DFT (LDA) gives a C_N center (next to 2 In and 4 Sc) in tetragonal ordered Sc0.75In0.25N (I4/mmm) (25% C-doped) a calculated energy separation between the highest filled and lowest empty states of 0.000 eV.

r²SCANh predicts that CsNa2F3 (Immm) has a calculated largest gap near E_F of 7.543 eV and a calculated energy separation between the highest filled and lowest empty states of 7.543 eV.

r²SCAN+SOC predicts that a neutral Vac_Zn center (9-fold site) in hexagonal intermetallic BaMg6Zn4 (P-6m2) (periodic cell with 33 atoms) has an electronic density of states near the Fermi level (within about 0.4 eV) of 0.407 states/eV per atom.

r²SCAN+SOC predicts that a neutral Vac_P center in monoclinic Y4AsP2 (P2_1/m) (periodic cell with 28 atoms) has an electronic density of states near the Fermi level (within about 0.4 eV) of 0.620 states/eV per atom.